DFT results

According to r2SCAN meta-GGA, TiIrO₄ (110) (No. 109) (6.9 Å film) has a surface energy per unit area of 1.7 J m⁻².
At the DFT-LDA level, Ir₄RhAl₅ (110) (No. 123) (8.5 Å film) (remark: doubtful: it includes the strain energy of another functional's geometry) shows a surface energy per unit area of 2.5 J m⁻².
At the r2SCAN meta-GGA level, HfTeH₂ (11-20) (No. 160) (7.1 Å film) shows a surface energy per unit area of 0.6 J m⁻².
According to r2SCAN meta-GGA, AgCu₆ (010) (No. 71) (7.0 Å film) has a surface energy per unit area of 1.6 J m⁻².
At the TM level, the (100) surface of Mg2Cd3Te5 (Imm2) (9.2 Å film) (remark: doubtful: it includes the strain energy of another functional's geometry) shows a surface energy per unit area of 0.3 J m⁻².
At the EAM (force field) level, D023 MgAg₃ (100) (8.1 Å film) shows a surface energy per unit area of 0.8 J m⁻².
At the PET-OMat-S (machine-learned potential) level, WTi₃C₄ (100) (No. 139) (6.4 Å film) shows a surface energy per unit area of 1.4 J m⁻².
According to PET-OMat-S (machine-learned potential), NdRh₂P₂ (100) (No. 129) (4.1 Å film) has a surface energy per unit area of 1.1 J m⁻².
At the PET-OMAD-S (machine-learned potential) level, AuAl (101) (No. 129) (8.8 Å film) shows a surface energy per unit area of 1.2 J m⁻².
According to BLYP, Au₃Sn₂Sb₂ (110) (No. 12) (8.1 Å film) (remark: doubtful: it includes the strain energy of another functional's geometry) has a surface energy per unit area of 0.1 J m⁻².
At the r2SCAN+SOC level, Nb₅Ge (010) (No. 65) (6.8 Å film) shows a surface energy per unit area of 2.7 J m⁻².
According to MS-B86bl, ZrGa₂Al (100) (No. 119) (5.8 Å film) (remark: doubtful: it includes the strain energy of another functional's geometry) has a surface energy per unit area of 1.7 J m⁻².
At the DFT (PBEsol) level, LaAgInGa (110) (No. 216) (7.5 Å film) shows a surface energy per unit area of 0.9 J m⁻².
At the HSE06 hybrid DFT level, the (100) surface of NbCoAl (Pnma) (6.0 Å film) (remark: doubtful: it includes the strain energy of another functional's geometry) shows a surface energy per unit area of 2.5 J m⁻².
According to DFT (PBEsol), PdCuZnAl (110) (No. 99) (12.9 Å film) has a surface energy per unit area of 1.3 J m⁻².
At the DFT-LDA level, the (100) surface of Cd5OS4 (I-4m2) (8.1 Å film) (remark: doubtful: it includes the strain energy of another functional's geometry) shows a surface energy per unit area of 0.5 J m⁻².
According to AM05, Zr₄FeAg (101) (No. 124) (8.4 Å film) (remark: doubtful: it includes the strain energy of another functional's geometry) has a surface energy per unit area of 1.8 J m⁻².
At the DFT (PBEsol) level, the (010) surface of RbGeF2Cl (P21/m) (12.0 Å film) shows a surface energy per unit area of 0.1 J m⁻².
At the HSE06 hybrid DFT level, Sc₃Hf₄Zr₄ (001) (No. 71) (17.4 Å film) (remark: doubtful: it includes the strain energy of another functional's geometry) shows a surface energy per unit area of 2.0 J m⁻².
According to MACE-MPA-0 (machine-learned potential), the (10-10) surface of ZrCoZn (P-62m) (5.9 Å film) has a surface energy per unit area of 2.0 J m⁻².
At the DFT (PBEsol) level, SrAu₂In (10-10) (No. 194) (8.3 Å film) shows a surface energy per unit area of 0.9 J m⁻².
At the r2SCAN meta-GGA level, the (100) surface of Sc3AsTe (P21/m) (19.2 Å film) shows a surface energy per unit area of 1.0 J m⁻².
According to EAM (force field), Fe₃PdNi₆ (100) (No. 11) (12.6 Å film) has a surface energy per unit area of 1.8 J m⁻².
At the PET-OMAD-S (machine-learned potential) level, the (100) surface of Zr4PtZn (C2/m) (5.4 Å film) shows a surface energy per unit area of 2.1 J m⁻².